GGA-PBEsol run on HfBC [P-6m2] (remark: doubtful: the cell and its end members may not have kept one structure) finished: formation energy referenced to the P6/mmm phases of HfB2 and HfC2 = 107.9 meV per atom
RPA@r2SCAN run on Hf2B3C [Imm2] (remark: doubtful: the cell and its end members may not have kept one structure) finished: formation energy referenced to the P6/mmm phases of HfB2 and HfC2 = 96.92 meV per atom